{"compound": "rhombohedral BaCaIn2Cl6", "space_group": "R3", "method": "hybrid DFT (HSE06)", "computed band gap [eV]": 4.0}